First-principles data

Hf<sub>2</sub>Ta<sub>3</sub>V<sub>2</sub>C<sub>7</sub> in No. 160, ε<sub>biax</sub> = +2.4% in the (0001) plane by DFT (PBEsol) -> lattice parameter a 3.204 Å, cell parameter along the c axis 52.02 Å, density 11.70 g/cc, average nearest-neighbour interatomic distance 2.206 Å, shortest Hf–neighbor distance in the first coordination shell 2.251 Å, longest Hf–X distance (X = first-shell neighbor) 2.315 Å
IrCu2 in P-3m1 by r2SCAN meta-GGA -> DOS near E<sub>F</sub> (about ±0.2 eV) 0.667 states/eV per atom
TaVO<sub>5</sub> in No. 6, at the lattice parameters of TaNbO<sub>5</sub> by r2SCAN meta-GGA -> theoretical band gap 0.73 eV
SnAl<sub>2</sub>GeO<sub>6</sub> in No. 146, ε<sub>biax</sub> = -1.2% in the (0001) plane by PBE0@PBE -> theoretical smallest direct gap 3.932 eV